Simulation summary

CoO4SrY (I4mm) | r2SCAN+U | average Bader charge of Sr: 1.58 e | average Bader charge of Y: 2.21 e | average Bader charge of Co: 1.49 e | average Bader charge of O: -1.32 e
AlAs2Rb2Tl (Ibam) | r2SCAN+rVV10 | average Bader charge of Rb: 0.74 e | average Bader charge of Tl: 0.20 e | average Bader charge of Al: 1.91 e | average Bader charge of As: -1.79 e
CuLa2Sn3 (Fmmm) | r2SCAN | average Bader charge of La: 1.44 e | average Bader charge of Cu: -0.48 e | average Bader charge of Sn: -0.80 e
MnRu2Sc (P4/mmm) | r2SCAN | average Bader charge of Sc: 1.49 e | average Bader charge of Mn: 0.57 e | average Bader charge of Ru: -1.03 e
F6InNiTl2 (Fm-3m) | r2SCAN+U | average Bader charge of Tl: 0.85 e | average Bader charge of Ni: 1.44 e | average Bader charge of In: 1.70 e | average Bader charge of F: -0.81 e
C2NS3Y6 (C2/m) | r2SCAN | average Bader charge of Y: 1.86 e | average Bader charge of C: -2.31 e | average Bader charge of N: -2.01 e | average Bader charge of S: -1.51 e
CuInPtY (F-43m) | r2SCAN | average Bader charge of Y: 1.70 e | average Bader charge of Pt: -1.57 e | average Bader charge of Cu: -0.41 e | average Bader charge of In: 0.27 e
Cu2MgY (Amm2) | r2SCAN | average Bader charge of Y: 1.58 e | average Bader charge of Mg: 1.41 e | average Bader charge of Cu: -1.49 e
Ge2La4N (Cmce) | r2SCAN | average Bader charge of La: 1.45 e | average Bader charge of Ge: -2.00 e | average Bader charge of N: -1.81 e
CoPdZr4 (P4/mcc) | r2SCAN | average Bader charge of Zr: 0.84 e | average Bader charge of Co: -1.85 e | average Bader charge of Pd: -1.52 e
Fe2RaS3 (Amm2) | r2SCAN | average Bader charge of Ra: 1.60 e | average Bader charge of Fe: 0.89 e | average Bader charge of S: -1.12 e
Ag6MgSc5 (Immm) | r2SCAN | average Bader charge of Sc: 1.55 e | average Bader charge of Mg: 1.52 e | average Bader charge of Ag: -1.54 e